{"formula": "bare NiSi(010), in the setting Pnma, whose b is the shortest axis", "case": "surface Si atom (bonded to 4 Ni and Si, and to O of the adsorbate; 0.1 Å above the adsorbate-free surface's top heavy atom) beside reacted N2O (split into N2 (on Ni) and O (on Si)), coverage 0.89 per nm²", "xc": "PBEsol ΔSCF on r2SCAN+rVV10 geometries", "remark": "its lab check passed, but had no case like this; the thin slab distorts; the surface is metastable, as it has a lower form; other products may be lower", "Si 2p3/2 binding energy (referenced to the Fermi level, calibrated to one measured line) [eV]": 100.04, "E_B(Si 2p3/2) − E_B(substrate Si 2p3/2) [eV]": 0.28}
{"formula": "bare Ir(111)", "case": "Si atom (in H3NSi3; bonded to H and N, and to 3 Ir of the surface) of reacted trisilylamine (split into H3NSi3 (on Ir) and 6 × H (on Ir)), coverage 0.98 per nm²", "xc": "PBEsol ΔSCF on r2SCAN+rVV10 geometries", "remark": "its lab check passed, but had no case like this; other products may be lower", "Si 2p3/2 binding energy (referenced to the Fermi level, calibrated to one measured line) [eV]": 100.24}
{"formula": "adsorbate-free Si(100) with buckled Si-Si dimers in a p(2×2) arrangement", "case": "surface Si atom (bonded to 3 Si, and to Ga of the adsorbate; 0.4 Å below the adsorbate-free surface's top heavy atom) beside intact adsorbed GaCl3, 0.85 nm⁻² coverage", "xc": "HSE06 ΔSCF on r2SCAN+rVV10 geometries", "remark": "its lab check passed, but had no case like this; partly dissociated, with a bond stretched by over 18%; at best metastable, as a reacted form is lower", "E_B(Si 2p3/2) (adsorbate-free surface E_vac = 0, calibrated to one experimental line) [eV]": 104.89, "E_B(Si 2p3/2) − E_B(substrate Si 2p3/2) [eV]": 0.60}
{"formula": "bare TiN(100)", "case": "Si atom (bonded to 3 H and Si, and to N of the surface) of intact adsorbed Si2H6, coverage 0.86 per nm²", "xc": "PBEsol ΔSCF on r2SCAN+rVV10 geometries", "remark": "its lab check passed, but had no case like this", "Si 2p3/2 binding energy (referenced to the Fermi level, calibrated to one measured line) [eV]": 101.29}
{"formula": "uncovered (0001) face of ruthenium", "case": "Si atom (bonded to N and 3 C) of intact adsorbed trimethyl(pyrrolidino)silane, 0.99 nm⁻² coverage", "xc": "RPBE ΔSCF on r2SCAN+rVV10 geometries", "remark": "its lab check passed, but had no case like this; the hole is probably overscreened in this small cell", "Si 2p3/2 binding energy (referenced to the Fermi level, calibrated to one measured line) [eV]": 101.05}
{"formula": "pristine C54 TiSi2(001)", "case": "surface Si atom (bonded to H, 2 Si and 4 Ti; level with the adsorbate-free surface's top heavy atom) beside adsorbed atomic H, 0.64 nm⁻² coverage", "xc": "RPBE ΔSCF on r2SCAN+rVV10 geometries", "remark": "its lab check passed, but had no case like this; the thin slab distorts; the surface is metastable, as it has a lower form", "Si 2p3/2 binding energy (referenced to the Fermi level, calibrated to one measured line) [eV]": 99.55, "E_B(Si 2p3/2) − E_B(substrate Si 2p3/2) [eV]": 0.47}
{"formula": "hydroxylated α-Al2O3(0001), with 15.3 bridging OH per nm²", "case": "Si atom (in Cl5Si2; bonded to 3 Cl and Si) of the adsorbed product of the step O-H* + Si2Cl6 → O-Si(SiCl3)Cl2* + HCl (SiCl3 = trichlorosilyl), coverage 0.73 per nm²", "xc": "HSE06 ΔSCF on r2SCAN+rVV10 geometries", "remark": "its lab check passed, but had no case like this; the product may have lower forms", "E_B(Si 2p3/2) (adsorbate-free surface E_vac = 0, calibrated to one experimental line) [eV]": 106.04}
{"formula": "bare Mo(110)", "case": "Si atom (in C2H6Si; bonded to 2 C, and to 3 Mo of the surface) of the adsorbed product of the step SiMe3* → SiMe2* + Me* (earlier: SiMe3(NMe2) dissociates at its bond to NMe2), coverage 0.89 per nm²", "xc": "RPBE ΔSCF on r2SCAN+rVV10 geometries", "remark": "its lab check passed, but had no case like this; the product may have lower forms", "Si 2p3/2 binding energy (referenced to the Fermi level, calibrated to one measured line) [eV]": 99.29}